* CsCl-type CdLa (Pm-3m, No. 221): r²SCAN Drude plasma frequency 4.24 eV, rms electron group velocity at EF 4.61 ×10⁵ m/s, ρ0λ product 14.0 ×10⁻¹⁶ Ω m², spin polarization of the current -19 %
* CsSrIrCl6 (P312): r2SCAN+rVV10 ΔHf -1.78 eV/atom
* monoclinic La4Ag2In5 intermetallic (P2/m, No. 10): r²SCAN N(EF) 0.79 per eV per atom
* monoclinic rubidium cadmium plutonium telluride Rb2Cd2PuTe4 (C2/m, No. 12): HSE06 calculated smallest direct gap 0.46 eV